## Mg$_2$AuGa in P2$_1$/m, No. 11
DFT (r2SCAN) results
wavelength (dip in reflectance): 480 nm
reflectance (dip in reflectance): 63 %

## Sr$_3$Pd$_2$Pt$_2$Ga$_4$ in P$\bar{3}$m1, No. 164
DFT (r2SCAN) results
permittivity at 633 nm (ε1): -8.8
permittivity at 633 nm (ε2): 18